BaSnGePN5 (P212121) / r²SCAN+rVV10 / net moment: 0.00 μB/atom
cubic LiScIrH$_6$ (F$\bar{4}$3m) / DFT (r2SCAN) / net moment: 0.00 μB/atom